1. ZnP (Pbca): r²SCAN me* 0.31 mₑ
2. rhombohedral BaHgO2 (R-3m): r²SCAN me* 0.66 mₑ
3. triclinic BaIn(BF4)F2 (P1): r²SCAN me* 0.89 mₑ
4. monoclinic LiTlSnS2 (C2/m): r2SCAN+rVV10 me* 0.44 mₑ
5. monoclinic C5H4N2O5Pb (P21/c): r2SCAN+rVV10 me* 2.30 mₑ
6. orthorhombic NaUO2(BO3) (Pbcm): r²SCAN me* 25.00 mₑ
7. rhombohedral LiZnF3 (R3c): r²SCAN me* 0.56 mₑ
8. monoclinic C7H6N2O3 (P21/c): r2SCAN+rVV10 me* 3.60 mₑ
9. cubic Mg(NO3)2 (Pa-3): r²SCAN me* 31.00 mₑ
10. tetragonal HoPaSi2O8 (I-4m2): r²SCAN me* 19.00 mₑ
11. Ba2SiPo2S2 (P21/m): r2SCAN+rVV10 me* 0.40 mₑ
12. Mn2ZrSnO6 (R3): r2SCAN+U me* 0.40 mₑ